Calculated properties

Ir2Mo5VZr4 [Amm2] by r2SCAN -> average distance from Mo to its 6 nearest neighbors 2.647 Å
W2ReMo2S6Se4 [Cm] by r2SCAN+D3(BJ) -> average distance from Mo to its 6 nearest neighbors 2.475 Å, average distance from Re to its 6 nearest neighbors 2.424 Å
MoSe2Te10Ti4W [Cm] by r2SCAN+rVV10 -> average distance from Mo to its 6 nearest neighbors 2.705 Å, average distance from W to its 6 nearest neighbors 2.700 Å
Mo2As3 [C2/m] by r2SCAN -> average distance from Mo to its 6 nearest neighbors 2.558 Å